DFT results

r²SCAN gives RbKCl2 (P4/mmm) (+1% [100] uniaxial strain) a lowest zone-center optical phonon frequency (negative if imaginary) of 46.05 cm-1, a mean high-frequency relative permittivity of 2.239 and a direction-averaged n(0) of 1.496.
GFN1-xTB (tight binding) predicts that PbSi3C4 (Amm2) has a lowest zone-center optical phonon frequency (negative if imaginary) of 118.9 cm-1.
PET-OMat-S (machine-learned potential) predicts that In4Al2P3N3 (Cm) has a lowest zone-center optical phonon frequency (negative if imaginary) of 60.41 cm-1.
PET-OMAD-S (machine-learned potential) gives Cu2AgZn (Fm-3m) a lowest zone-center optical phonon frequency (negative if imaginary) of 146.6 cm-1.
PET-OMat-S (machine-learned potential) predicts that cuprite (red copper oxide) has a lowest zone-center optical phonon frequency (negative if imaginary) of 42.61 cm-1.
MACE-MPA-0 (machine-learned potential) predicts that SrSnO2 (R3m) has a lowest zone-center optical phonon frequency (negative if imaginary) of 101.1 cm-1.
MACE-MPA-0 (machine-learned potential) gives MoSi2-type TaNi2 a lowest zone-center optical phonon frequency (negative if imaginary) of 141.1 cm-1.
r²SCAN gives β-moly disilicide a lowest zone-center optical phonon frequency (negative if imaginary) of 198.7 cm-1.